Crystal; Case; Method; Remark; Result
gas-phase reaction Te(vinyl)2 → Te(vinyl) + vinyl; -; ωB97M(2)//PBE0-D3(BJ); not checked against measurements; DH_298 (bond dissociation enthalpy) 262.9 kJ mol⁻¹
gas-phase reaction Fe(C4H6)(CO)3 → Fe(CO)3 + butadiene; C4H6: butadiene; PBE0-D3(BJ); not checked against measurements; "DH_298 (bond dissociation enthalpy) 227.3 kJ mol⁻¹; ΔS_rxn at 298 K and 1 bar 223 J/(mol K)"
gas-phase reaction TaCl4(OCH2CF3) → TaCl4 + OCH2CF3; -; PBE0-D3(BJ); not checked against measurements; "DH_298 (bond dissociation enthalpy) 368.1 kJ mol⁻¹; ΔS_rxn at 298 K and 1 bar 192 J/(mol K)"
the gas-phase reaction SiH3(SiCl3) → SiH3 + SiCl3; -; CCSD(T)//PBE0-D3(BJ); -; DH_298 (bond dissociation enthalpy) 323.6 kJ mol⁻¹
gas-phase reaction SbH3 → SbH2 + H; -; ωB97M-V//PBE0-D3(BJ); -; "DH_298 (bond dissociation enthalpy) 274.9 kJ mol⁻¹; free energy change ΔG for the reaction at 298 K, 1 bar 240 kJ mol⁻¹; free energy change ΔG for the reaction at 500 K, 1 bar 216 kJ mol⁻¹; free energy change ΔG for the reaction at 700 K, 1 bar 191 kJ mol⁻¹"
gas-phase reaction MgCp2(NMe3) → MgCp2 + NMe3; -; r2SCAN-D4//PBE0-D3(BJ); not checked against measurements; DH_298 (bond dissociation enthalpy) 14.4 kJ mol⁻¹
gas-phase reaction ZnMeEt → ZnMe + Et; -; r2SCAN-D4//PBE0-D3(BJ); the same calculation in ωB97M-V missed its lab check; DH_298 (bond dissociation enthalpy) 257.9 kJ mol⁻¹
gas-phase reaction Zr(NHMe)4 → Zr(NHMe)3 + NHMe; -; CCSD(T)//PBE0-D3(BJ); not checked against measurements; DH_298 (bond dissociation enthalpy) 382.7 kJ mol⁻¹
gas-phase reaction Te(tBu)Cl → TeCl + tBu; -; PBE0-D3(BJ); spin-orbit coupling is treated only roughly; "DH_298 (bond dissociation enthalpy) 193.1 kJ mol⁻¹; ΔS_rxn at 298 K and 1 bar 178 J/(mol K)"
gas-phase reaction ScCl2(NHtBu) → ScCl2 + NHtBu; -; CCSD(T)//PBE0-D3(BJ); not checked against measurements; DH_298 (bond dissociation enthalpy) 416.0 kJ mol⁻¹
the gas-phase reaction GaH2(SiH3) → GaH2 + SiH3; -; ωB97M(2)//PBE0-D3(BJ); not checked against measurements; DH_298 (bond dissociation enthalpy) 289.8 kJ mol⁻¹
gas-phase reaction Cu(hfac)2(OH2) → Cu(hfac)2 + H2O; hfac: hexafluoroacetylacetonato; ωB97M-V//PBE0-D3(BJ); this method missed its lab check; "DH_298 (bond dissociation enthalpy) 37.2 kJ mol⁻¹; free energy change ΔG for the reaction at 298 K, 1 bar 4 kJ mol⁻¹; free energy change ΔG for the reaction at 500 K, 1 bar -20 kJ mol⁻¹; free energy change ΔG for the reaction at 700 K, 1 bar -44 kJ mol⁻¹"
gas-phase reaction Mn(MeCp)(CO)3 → Mn(MeCp)(CO)2 + CO; -; PBE0-D3(BJ); "this method missed its lab check; a ground state's spin is unsure"; "DH_298 (bond dissociation enthalpy) 202.3 kJ mol⁻¹; ΔS_rxn at 298 K and 1 bar 177 J/(mol K)"
gas-phase reaction Rh(Me-amd)(C2H4)2 → Rh(C2H4)2 + Me-amd; Me-amd: N,N'-dimethylacetamidinato; CCSD(T)//PBE0-D3(BJ); "not checked against measurements; the program warned about an electronic state"; DH_298 (bond dissociation enthalpy) 361.5 kJ mol⁻¹
gas-phase reaction Sn(hfac)2 → Sn(hfac) + hfac; hfac: hexafluoroacetylacetonato; ωB97M-V//PBE0-D3(BJ); not checked against measurements; "DH_298 (bond dissociation enthalpy) 375.7 kJ mol⁻¹; free energy change ΔG for the reaction at 298 K, 1 bar 313 kJ mol⁻¹; free energy change ΔG for the reaction at 500 K, 1 bar 267 kJ mol⁻¹; free energy change ΔG for the reaction at 700 K, 1 bar 222 kJ mol⁻¹"
gas-phase reaction SiF4(SMe2) → SiF4 + Me2S; -; r2SCAN-D4//PBE0-D3(BJ); "not checked against measurements; a ligand is only loosely held"; DH_298 (bond dissociation enthalpy) 16.0 kJ mol⁻¹
gas-phase reaction ZnMe(Me-amd) → ZnMe + Me-amd; Me-amd: N,N'-dimethylacetamidinato; PBE0-D3(BJ); not checked against measurements; "DH_298 (bond dissociation enthalpy) 339.6 kJ mol⁻¹; ΔS_rxn at 298 K and 1 bar 153 J/(mol K)"
gas-phase reaction Hf(SiH3)(OMe)3 → Hf(OMe)3 + SiH3; -; ωB97M(2)//PBE0-D3(BJ); not checked against measurements; DH_298 (bond dissociation enthalpy) 279.3 kJ mol⁻¹
gas-phase reaction Ag(guan) → Ag + guan; guan: N,N'-diisopropyl-2-dimethylamidoguanidinato; ωB97M-V//PBE0-D3(BJ); not checked against measurements; "DH_298 (bond dissociation enthalpy) 201.3 kJ mol⁻¹; free energy change ΔG for the reaction at 298 K, 1 bar 162 kJ mol⁻¹; free energy change ΔG for the reaction at 500 K, 1 bar 134 kJ mol⁻¹; free energy change ΔG for the reaction at 700 K, 1 bar 106 kJ mol⁻¹"
gas-phase reaction Cu(OAc) → Cu + OAc; -; ωB97M(2)//PBE0-D3(BJ); not checked against measurements; DH_298 (bond dissociation enthalpy) 345.2 kJ mol⁻¹
gas-phase reaction Ru(C2Me2)(CO)4 → Ru(CO)4 + butyne; C2Me2: 2-butyne, butyne: 2-butyne; CCSD(T)//PBE0-D3(BJ); -; DH_298 (bond dissociation enthalpy) 111.4 kJ mol⁻¹
gas-phase reaction Zr(NMe2)3(NSi2H6) → Zr(NMe2)3 + NSi2H6; NSi2H6: disilylamido; CCSD(T)//PBE0-D3(BJ); not checked against measurements; DH_298 (bond dissociation enthalpy) 476.5 kJ mol⁻¹
gas-phase reaction Mo(CO)5(NCMe) → Mo(CO)5 + MeCN; NCMe: acetonitrile; ωB97M(2)//PBE0-D3(BJ); this method missed its lab check; DH_298 (bond dissociation enthalpy) 130.0 kJ mol⁻¹
gas-phase reaction Si(OiPr)4 → Si(OiPr)3 + OiPr; -; PBE0-D3(BJ); not checked against measurements; "DH_298 (bond dissociation enthalpy) 502.9 kJ mol⁻¹; ΔS_rxn at 298 K and 1 bar 217 J/(mol K)"
gas-phase reaction TaEtF4 → TaF4 + Et; -; ωB97M(2)//PBE0-D3(BJ); -; DH_298 (bond dissociation enthalpy) 280.4 kJ mol⁻¹
gas-phase reaction ZrCl4(PH3) → ZrCl4 + PH3; -; ωB97M-V//PBE0-D3(BJ); not checked against measurements; "DH_298 (bond dissociation enthalpy) 38.8 kJ mol⁻¹; free energy change ΔG for the reaction at 298 K, 1 bar -1 kJ mol⁻¹; free energy change ΔG for the reaction at 500 K, 1 bar -28 kJ mol⁻¹; free energy change ΔG for the reaction at 700 K, 1 bar -55 kJ mol⁻¹"
gas-phase reaction La(triaz)3 → La(triaz)2 + triaz; triaz: 1,3-diisopropyltriazenido; PBE0-D3(BJ); "not checked against measurements; the functionals disagree widely"; "DH_298 (bond dissociation enthalpy) 422.0 kJ mol⁻¹; ΔS_rxn at 298 K and 1 bar 221 J/(mol K)"
the gas-phase reaction HfBr2 → HfBr + Br; -; r2SCAN-D4//PBE0-D3(BJ); "not checked against measurements; spin-orbit coupling is treated only roughly; the program warned about an electronic state"; DH_298 (bond dissociation enthalpy) 466.7 kJ mol⁻¹
gas-phase reaction GaBr3(PH3) → GaBr3 + PH3; -; r2SCAN-D4//PBE0-D3(BJ); this method missed its lab check; DH_298 (bond dissociation enthalpy) 64.2 kJ mol⁻¹
the gas-phase reaction Ga(NEtMe) → Ga + NEtMe; -; CCSD(T)//PBE0-D3(BJ); not checked against measurements; DH_298 (bond dissociation enthalpy) 308.2 kJ mol⁻¹
gas-phase reaction S(OH) → S + OH; -; PBE0-D3(BJ); not checked against measurements; "DH_298 (bond dissociation enthalpy) 322.8 kJ mol⁻¹; ΔS_rxn at 298 K and 1 bar 111 J/(mol K)"
gas-phase reaction Ir(hfac)(chd) → Ir(hfac) + chd; chd: 1,3-cyclohexadiene, hfac: hexafluoroacetylacetonato; r2SCAN-D4//PBE0-D3(BJ); not checked against measurements; DH_298 (bond dissociation enthalpy) 417.0 kJ mol⁻¹